Computed values

| Formula | Symmetry | System | Method | Remark | Result |
|---|---|---|---|---|---|
| CFO* on Co(0001) | - | - | rev-vdW-DF2 | - | shortest interfacial O–Co bond, adsorbate O to surface Co 2.06 Å; shortest interfacial C–Co bond, adsorbate C to surface Co 1.86 Å; internal O-C bond length of the adsorbate 1.25 Å; internal C-F bond length of the adsorbate 1.36 Å |
| CH3CCH adsorbed on Cu(111) | - | - | rev-vdW-DF2 | - | shortest interfacial C–Cu bond, adsorbate C to surface Cu 2.04 Å; internal C-H bond length of the adsorbate 1.10 Å; d_max(C-C) within the adsorbate 1.51 Å |
| gas-phase dissociative electron attachment e⁻ + HfCpH3 → HfH3 + Cp⁻ | - | - | PBE0-D3(BJ)//ωB97X-D3(BJ) | not checked against measurements | thermochemical onset at 0 K 3.14 eV |
| bare TiN(100) surface | - | WCl5 adsorbed on a full inhibitor layer of aniline (bound by aniline → C6H6N* + ½ H2; 4.5 per nm²), less one molecule per cell,, 1.78 nm² cell, gas at 10 Pa | transition-state theory on rev-vdW-DF2//r2SCAN+rVV10 | not checked against measurements; the adsorbed precursor is ionized, so this holds only at about one per cell; with estimated vibrations | log10 θ_eq of the intact molecule at 400 °C, neglecting reactions -7.6 |
| surface step SiClI(ads) → SiCl(ads) + I(ads) on CsCl-structured RuSi(110) with mixed Ru/Si termination | - | - | rev-vdW-DF2 | this method missed its lab check | energy barrier for the surface reaction from the adsorbed initial state 0.05 eV |
| reaction Al(Me-amd)(C2H5)* → Al(Me-amd)* + C2H5* on Al-terminated RuAl(100) | - | Me-amd: N,N'-dimethylacetamidinate | harmonic transition-state theory on rev-vdW-DF2 | this method missed its lab check on barriers | 200 °C forward rate constant, log10(k/s⁻¹) 1.7; 300 °C forward rate constant, log10(k/s⁻¹) 3.8; 400 °C forward rate constant, log10(k/s⁻¹) 5.3; log10 k_b (s⁻¹ per site, unit coverages) at 300 °C 5.8 |
| adlayer of atomic N on Mo/N-terminated β-Mo2N(001) | - | 1.08 nm² cell | rev-vdW-DF2 | not checked against measurements; the surface itself rearranges | average formation energy per adsorbate at a coverage of 9.3 nm⁻², relative to gas-phase N₂ -0.98 eV |
| gas-phase reaction Si(CH3)3(N(C(CH3)(NCH3))(CH3)) → Si(CH3)3(N(C(CH3)(N))(CH3)) + CH3 | - | - | a collision-limit estimate on ωB97M-V//PBE0-D3(BJ) with Lindemann falloff | not checked against measurements | log10(k_max / s⁻¹) at 300 °C in 100 Pa N₂, with k_max an upper bound on the rate constant -10.5 |
| zinc-blende boron nitride | - | Ga dopant on a B site (GaB), neutral, 1e20 defects/cm³ | PBEsol (partly with r2SCAN force constants) + T-matrix and Boltzmann transport | the same calculation in r2SCAN missed its lab check | lattice thermal conductivity reduction at 300 K 58 %; defect contribution to the thermal resistivity at 300 K 1.6 m K/kW |
| NiAl | Pm-3m | free-standing 3.04 nm thick (110) film, 15 atomic layers, with 8.6 N atoms/nm² adsorbed in an ordered layer on the top face, 300 K, current along [001], by projection on atomic spheres | DFT-r2SCAN | the adsorbed layer is unstable against desorbing as molecules | relative contribution of atomic layer 6 from the top (aluminum and nickel) to the ballistic conductance 6.5 %; relative contribution of atomic layer 7 from the top (aluminum and nickel) to the ballistic conductance 6.4 %; relative contribution of atomic layer 8 from the top (aluminum and nickel) to the ballistic conductance 6.3 %; relative contribution of atomic layer 9 from the top (aluminum and nickel) to the ballistic conductance 6.6 %; relative contribution of atomic layer 10 from the top (aluminum and nickel) to the ballistic conductance 6.5 %; relative contribution of atomic layer 11 from the top (aluminum and nickel) to the ballistic conductance 6.1 % |
| amorphous Ga-Zn-O with Ga:Zn = 5:1 | - | O atom (bonded to 3 Ga at 1.88 to 1.97 Å), defect-free, quenched sample 1 | r2SCAN with semicore states | such values missed their lab check; a learned potential made the glass | ¹⁷O quadrupolar coupling constant C_Q 4.91 MHz |
| surface species SiCl₃N(C(CH₃)(NCH₃))(CH₃) on mixed-terminated (Ni/Si) NiSi(111) | - | - | rev-vdW-DF2 | this method missed its lab check on binding energies; a lower, chelated state may have been missed | adsorption free energy in the harmonic approximation at 200 °C and 10 Pa 0.39 eV; adsorption free energy in the harmonic approximation at 300 °C and 10 Pa 0.72 eV; adsorption free energy in the harmonic approximation at 400 °C and 10 Pa 1.05 eV |
| the aqueous oxidation of the Si-Si bond of SiH(SiH3)2-SiH3 (a cluster model of silicon) by H2O2 with H3O⁺ | - | 3 further explicit waters, etchant at 1 mol/L, its parts already together, one-step oxidation | LC-ωPBE-D3(BJ)/SMD//B3LYP-D4 | this method missed its lab check | ΔG‡(25 °C, largest rise from reactants or any earlier minimum) 165.1 kJ/mol; log10 k (Eyring, per bond, k in s⁻¹, 25 °C, 1 M preassociated etchant) -16.1 |
| bare, unpassivated amorphous InGaZnO₄ | - | O atom (in ClMoO2; bonded to Mo) of reacted MoO2Cl2 (split into ClMoO2 (on Ga and O) and Cl (on Zn)), coverage 0.86 per nm² | r2SCAN ΔSCF on r2SCAN+rVV10 geometries | not checked against measurements; one small patch, and a learned potential made the glass; other products may be lower | ΔBE_initial(O 1s) vs. O bonded to Mo in MoO₂Cl₂(g) 0.66 eV |
| Si(100)-(2×1), with one Cl on each dimer atom | - | etch step (*Si)SiCl3 → *SiCl + SiCl2(g) (SiCl2 leaving; once the site has reacted with 2 HCl), 1.18 nm² cell | ωB97M-V//r2SCAN+rVV10 with a CCSD(T) cluster correction | not checked against measurements; includes the strain of a crowded layer | reaction energy with the products still adsorbed 0.99 eV |
| wurtzite gallium(III) nitride | - | K dopant on a Ga site (KGa), charge -2, no free-carrier scattering, 1e20 defects/cm³, averaged over directions | HSE06 (partly with r2SCAN force constants) + T-matrix and Boltzmann transport | the same calculation in r2SCAN missed its lab check on dopants that give free carriers; the defect's scattering is probably a little low | lattice thermal conductivity reduction at 300 K 59 %; defect contribution to the thermal resistivity at 300 K 6.0 m K/kW |
| monoclinic (P21/c) Hf0.5Zr0.5O2 with Mg on 3.12% of the cation sites and compensating vacancies on 1.56% of the O sites | - | stress-free, one quasi-random Zr16Hf15MgO63 cell | DFT-PBEsol | not checked against measurements | tr(ε_∞)/3 5.05 |
| Sr-doped polar orthorhombic ZrO₂ (Pca2₁) with Sr on 9.38% of cation sites and charge-compensating vacancies on 4.69% of O sites | - | stress-free, one quasi-random Zr29Sr3O61 cell | DFT-r2SCAN | not checked against measurements | a lattice parameter 5.302 Å; b 5.123 Å; unit-cell dimension along the c axis 5.181 Å |
| monoclinic zirconium dioxide | P2₁/c | Mg dopant on a Zr site (MgZr) | DD-RSH-CAM | - | (0/-2) thermodynamic transition level above the valence band edge 2.06 eV; (0/-2) thermodynamic transition level below the conduction band edge 4.23 eV |
| [Ni(NO₃)₂(H₂O)₄](aq) | - | octahedral, triplet, ligand bound by 2 O; ligand, in any protonation state: nitrate | ωB97M-V/SMD//B3LYP-D4 with no outer waters | - | intrinsic atomic orbital (IAO) charge of the Ni atom 1.40 e; IAO ligand charge q(NO₃), mean per ligand -0.84 e; average IAO charge per water ligand 0.07 e; most positive IAO partial charge among the hydrogen atoms 0.435 e; N_α − N_β on Ni 1.78 |
| amorphous 10:1:1 indium-gallium-zinc oxide | - | O atom (bonded to 4 In; 2.76 Å from the defect) at an O vacancy holding two H (charge 0; as two H on metals; the missing O was bonded to 4 In; nearest metals In at 2.1 Å, In at 2.2 Å, In at 2.3 Å, In at 2.3 Å and In at 3.4 Å) | LAK on r2SCAN geometries | such values missed their lab check; a learned potential made the glass | ¹⁷O quadrupolar coupling constant C_Q 1.70 MHz |
| monoclinic HfO2 | P21/c | Tc on Hf's site, net spin 2 μB at charge +1 and 3 μB at charge 0 | DD-r2SCAN | - | offset ΔQ of the potential energy curve minima for charge states +1 and 0 3.58 amu^½ Å; peak atomic displacement for the +1/0 charge-state pair 0.36 Å |
| tetratin triphosphide | R-3m | r2SCAN structure | r2SCAN + SOC | - | average Fermi velocity 9.12 ×10⁵ m/s |
| monoclinic (P21/c) ZrO2 with Al on 6.25% of the cation sites, Si on 3.12% of the cation sites and compensating vacancies on 1.56% of the O sites | - | stress-free, one quasi-random Zr29Al2SiO63 cell | DFT (LDA) | not checked against measurements | tr(ε_∞)/3 5.09 |
| Bi-substituted 3C-SiC (F-43m, 1.56% of the C sublattice, dopant concentration 7.6×10²⁰ cm⁻³) | - | periodic array of neutral dopants, at the undoped r2SCAN lattice, no spin-orbit coupling | DFT-r2SCAN | not checked against measurements; the valence band edge is ill-defined | doping-induced shift of the lowest sublevel of the split valence band edge -0.160 eV; VBM spectral weight (lowest split component) 70 %; doping shift ΔE_v of the second-lowest-energy component of the split VB edge 0.549 eV; spectral weight in the next-to-lowest level arising from valence band edge splitting 25 % |
| the gas-phase dissociation HfCl(OH)2⁺ → HfCl(OH)⁺ + OH | - | - | ωB97M-V//ωB97X-D3(BJ) | not checked against measurements | dissociation energy at 0 K 5.76 eV |
| amorphous 4:2:3 indium-gallium-zinc oxide | - | O atom (bonded to 3 In and 1 Zn; 3.17 Å from the defect) at interstitial H (charge +1; as a hydroxyl; nearest metals Zn at 2.4 Å, In at 2.5 Å, Zn at 2.5 Å, In at 2.6 Å and In at 2.6 Å) | LAK on r2SCAN geometries | such values missed their lab check; a learned potential made the glass | ¹⁷O quadrupolar coupling constant C_Q -3.46 MHz |
| gas-phase reaction SiMe2(OH)2 → SiMe2(OH) + OH | - | - | r2SCAN-D4//PBE0-D3(BJ) | not checked against measurements | bond strength as the dissociation enthalpy at T = 298 K 537.0 kJ/mol |
| corundum (aluminum oxide) | - | Si dopant on an O site (SiO) | DFT-HSE06 | - | highest stable charge state 6 e; lowest stable charge state q -2 e |
| Si-Si scission by HF₂⁻(aq) (Si model cluster: SiF₃-SiH₃) | - | 3 further explicit waters, etchant at 1 mol/L, associative path | LC-ωPBE-D3(BJ)/SMD//B3LYP-D4 | this method missed its lab check | reactant-complex free energy at 25 °C, referenced to the free reactants 21.1 kJ/mol; relative free energy ΔG of the adduct IM1 at 25 °C (separated reactants taken as zero) -7.0 kJ/mol; ΔG‡ of TS2 (Si–F bond making with H transfer, 25 °C) measured from the separated reactants 12.9 kJ/mol; Gibbs energy ΔG of the 2nd intermediate (addition complex) relative to the infinitely separated reactants at 25 °C 1.8 kJ/mol; Gibbs energy of the third transition state relative to the separated reactants (Si-Si breaks and H transfer, 25 °C) 67.3 kJ/mol; Gibbs free energy of the product complex relative to the separated reactants at 25 °C -140.6 kJ/mol |
| surface dissociation step HCO* + * → CO* + H* on Al/Rh-terminated RhAl(110) | - | - | harmonic transition-state theory on rev-vdW-DF2 | this method missed its lab check on barriers | 200 °C forward rate constant, log10(k/s⁻¹) 7.3; 300 °C forward rate constant, log10(k/s⁻¹) 8.3; 400 °C forward rate constant, log10(k/s⁻¹) 9.0; log10 k_b (s⁻¹ per site, unit coverages) at 300 °C -2.4 |
| w-Al₀.₆₇Sc₀.₃₃N:B with B at 8.33% of cation sites | - | (0001) film at -2% biaxial strain, one quasi-random Al28Sc16B4N48 cell | DFT-PBEsol | the same calculation in r2SCAN+rVV10 missed its lab check | high-frequency dielectric constant perpendicular to the c axis 5.57; out-of-plane optical dielectric constant (parallel to c) 5.83 |